{"formula": "BaBeGeO4(10-11) surface", "sg": "P6_3", "xc": "DFT-r2SCAN", "surface energy [J/m²]": 1.2}
{"formula": "LiCaLaWO6", "sg": "P2_1", "xc": "DFT-HSE06", "calculated least direct gap [eV]": 4.89}
{"formula": "V3O", "sg": "C2/m", "xc": "DFT-r2SCAN", "net moment [μB per atom]": 0.0}
{"formula": "Zn3Sn2O7", "sg": "Cmc2_1", "xc": "DFT-HSE06", "calculated least direct gap [eV]": 2.99, "calculated band gap with spin-orbit coupling [eV]": 2.99}